Calculated properties

Within MACE-MPA-0 (machine-learned potential), trigonal tin nitride Sn₃N₄ (space group #159) (remark: without LO-TO splitting) is found to have a highest-frequency Γ mode without LO–TO splitting of 698 1/cm.
hexagonal titanium molybdenum telluride TiMo₃Te₈ (space group #187) was studied in vdW-DF-cx, where its volume per atom equals 25 A^3/atom.
trigonal HgCdSTe (space group #156) (+0.75% uniaxial strain along [11-20]) was studied in Stillinger-Weber (force field), where its volume per atom equals 29 A^3/atom.
Sn2S3Se (space group P3m1) (+3% biaxial strain in the (11-20) plane, other dimensions held) was studied in PBE+D3(BJ), where its strain energy Es equals 10.34 meV per atom and its avg. in-plane stress (+ = tension) equals 2.202 GPa.
Within LAK, tetragonal lithium cadmium tantalum oxide Li₂CdTa₂O₇ (space group #139) (remark: doubtful) is found to have a directionally averaged hole effective mass (harmonic mean) of 1.977 m_e.
rhombohedral tantalum tungsten molybdenum nitride TaWMoN₃ (space group #146) (+3% biaxial strain in the (0001) plane) was studied in GGA-PBEsol, where its strain energy Es equals 37.74 meV per atom and its avg. in-plane stress (+ = tension) equals 18.96 GPa.
orthorhombic InB₂N₃ (space group #36) (-0.75% biaxial strain in the (100) plane) was studied in PBE0@PBE, where its calculated direct gap Eg,dir equals 2.995 eV.
Within PBE+U, Y3Mn2Sb3O14 (space group R-3m) is found to have a unit-cell parameter a of 7.462 angstrom and a c of 17.49 angstrom.